Calculated properties

compound  space group  case  method  remark  maximum zone-center phonon frequency (no LO-TO splitting) [cm^-1]
TeMoO$_{6}$  P4/mbm  -  SevenNet-0 (machine-learned potential)  without LO-TO splitting  864
ordered Mg$_{0.5}$Zn$_{0.5}$O  P$\bar{4}$m2  +0.5% biaxial strain in the (001) plane  LDA  without LO-TO splitting  560
WCrP4  Cm  -  MACE-MPA-0 (machine-learned potential)  without LO-TO splitting  391
ZrC  Fm-3m  on the lattice of NbC  PBEsol  without LO-TO splitting  571